crystal, space group, system, functional, result
LaFe4B4, P42/n, -, r2SCAN, La-5d N(E_F) per eV per La atom 0.33; La-4f N(E_F) per eV per La atom 0.061; Fe-3d N(E_F) per eV per Fe atom 0.83; B-2p N(E_F) per eV per B atom 0.094
KLi4Ag3F12, Im-3, -, r2SCAN, Ag-4d N(E_F) per eV per Ag atom 2.27; F-2p N(E_F) per eV per F atom 0.68
Ni8Rh6Zn, "P-1, #2", -, r2SCAN, Ni-3d N(E_F) per eV per Ni atom 0.97; Rh-4d N(E_F) per eV per Rh atom 0.97; Zn-3d N(E_F) per eV per Zn atom 0.020
V8Sn, "I4/mmm, #139", -, r2SCAN, resistivity–mean free path product along the worst axis 27.1 ×10⁻¹⁶ Ω m²
Ca4Cu5Sn3, "Cm, #8", 119Sn Mössbauer effect, r2SCAN, ⟨δ⟩ relative to CaSnO3 or SnO2 1.83 mm/s
Ra2CmF8, C2/m, -, r2SCAN, Cm magnetic moment 5.56 Bohr magnetons
Rb2TcIBr5, "I4mm, #107", -, r²SCAN+rVV10, conduction-band effective mass parallel to the ab plane 1.4 mₑ
Na2PtS2, "Cmc21, #36", -, r²SCAN shifted to the HSE06 gap, calculated excess of the optical onset over the energy gap 0.67 eV; direct absorption onset at α = 10 μm⁻¹ 3.12 eV; direct-transition absorption coefficient α(589 nm) 0.00 per μm; ideal solar conversion efficiency of a 0.5 micron thick PV cell without phonon-assisted absorption 4.4 %
Zr4ZnAlC2, P-6m2, -, r2SCAN, C 2p orbital occupancy per atom 3.3; E_F-referenced center of mass of the occupied C 2p partial DOS -3.03 eV
Au3ZrTe4, "P-43m, #215", -, r²SCAN+rVV10, unscreened plasma energy of the conduction electrons 2.69 eV; lowest plasmon energy 13.26 eV; solar-weighted absorptance of an optically thick sample 67 %; daylight transmission at 10 nm thickness 37 %; ⟨ε_2^inter⟩ (800–2500 nm) 5.3
LaCuAgSi2, I-4m2, -, r2SCAN, density of electronic states at ε_F 0.27 per eV per atom
Li2SrHfF8, I-4, -, r2SCAN, main component V_zz of the EFG tensor at Sr -3.34 ×10²¹ V/m²; EFG asymmetry (Sr) 0.00; abs(C_Q) for Sr 24.7 MHz; highest-frequency Sr NQR line 4.11 MHz; main component V_zz of the EFG tensor at Hf -1.83 ×10²¹ V/m²; EFG asymmetry (Hf) 0.00